DFT results

Q: What does r2SCAN give for monoclinic Ca2Pt2Sb in C2/c, monoclinic?
A: The real dielectric function ε_1(633 nm) is 4.5 and the imaginary part of the dielectric function at 633 nm is 15.

Task: estimate the r2SCAN+rVV10 result for Y6SnBi2Te3 in C2/m.
Answer: real dielectric function ε_1(633 nm) 8.2 and imaginary part of the dielectric function at 633 nm 9.1

Q: What does r2SCAN give for orthorhombic ScCu6In6 in Immm, orthorhombic?
A: The real dielectric function ε_1(633 nm) is 1.4 and the imaginary part of the dielectric function at 633 nm is 27.

Q: What does r2SCAN give for cubic CoNiZnAl in F-43m, cubic?
A: The real dielectric function ε_1(633 nm) is -7.6 and the imaginary part of the dielectric function at 633 nm is 19.

Task: estimate the r2SCAN+rVV10 result for rhombohedral ErHCl in R-3m, rhombohedral.
Answer: real dielectric function ε_1(633 nm) 7.7 and imaginary part of the dielectric function at 633 nm 4.7

Q: What does r2SCAN+rVV10 give for rhombohedral La2SbTe in R-3m, rhombohedral?
A: The real dielectric function ε_1(633 nm) is 8.5 and the imaginary part of the dielectric function at 633 nm is 4.9.

Task: estimate the r2SCAN result for monoclinic Y6C2NSe3 in C2/m, monoclinic.
Answer: real dielectric function ε_1(633 nm) 9.4 and imaginary part of the dielectric function at 633 nm 4.6

Q: What does r2SCAN give for orthorhombic AuGeS in Pca2_1, orthorhombic?
A: The real dielectric function ε_1(633 nm) is 6.9 and the imaginary part of the dielectric function at 633 nm is 24.

Q: What does r2SCAN give for orthorhombic Sr3Mg3Ga8 in Immm, orthorhombic?
A: The real dielectric function ε_1(633 nm) is 2.3 and the imaginary part of the dielectric function at 633 nm is 29.

Q: What does r2SCAN give for Ag4AuZn5 in P4/mmm?
A: The real dielectric function ε_1(633 nm) is -12 and the imaginary part of the dielectric function at 633 nm is 3.7.

Task: estimate the r2SCAN result for ZrAg4Zn5 in P4/mmm.
Answer: real dielectric function ε_1(633 nm) -11 and imaginary part of the dielectric function at 633 nm 7.6

Q: What does r2SCAN+rVV10 give for monoclinic La4Bi2SbTe in P2/m, monoclinic?
A: The real dielectric function ε_1(633 nm) is 10 and the imaginary part of the dielectric function at 633 nm is 9.4.